Be13Tb [Fm-3c, cubic] by DFT-r2SCAN => field gradient Vzz (Tb) 0.00 ×10²¹ V/m²
Ga2Mn2Y2C [C2/m, monoclinic] by DFT-r2SCAN => net magnetic moment 0.00 μB/atom
Cu5O12P2 [P-1, triclinic] by DFT-r2SCAN => field gradient Vzz (P) 3.12 ×10²¹ V/m², field gradient's asymmetry (P) 0.81
Sn4Ga2Mn6La [P6/mmm, hexagonal] by DFT-r2SCAN => net magnetic moment 0.00 μB/atom
demicheleite-(Cl) (BiSCl) [Pnma] by r2SCAN shifted to the HSE06 gap + SOC => refractive index at long wavelengths 2.77, electronic permittivity 7.65, refractive index at 589 nm 3.12, birefringence at long wavelengths 0.272, birefringence at 589 nm 0.414, onset of direct absorption at 1 per μm 2.29 eV
Cu2NaTeCl8 [P-1, triclinic] by DFT-HSE06 => calculated band gap 0.82 eV
In9Au4La11 [Cmmm, orthorhombic] by DFT-r2SCAN => formation energy -0.76 eV/atom
Ga2Pt5Ba [Immm, orthorhombic] by DFT-r2SCAN => permittivity at 633 nm (ε1) 0.29, permittivity at 633 nm (ε2) 28